{"compound": "KGaSe2O8", "space_group": "C2/m", "method": "r2SCAN meta-GGA", "hole mass (along b) [m_e]": 1.6, "hole mass (at 7° from [10−1]) [m_e]": 3.3, "hole mass (at 5° from [101]) [m_e]": 16}
{"compound": "Au6Cu5Ni", "space_group": "Immm", "method": "r2SCAN meta-GGA", "elastic constant (C11) [GPa]": 211, "elastic constant (C12) [GPa]": 155, "elastic constant (C13) [GPa]": 121, "elastic constant (C22) [GPa]": 170, "elastic constant (C23) [GPa]": 157, "elastic constant (C33) [GPa]": 211}